1. TiP-type HfAs (P6$_3$/mmc, No. 194): r²SCAN calculated band gap with spin-orbit coupling 0.00 eV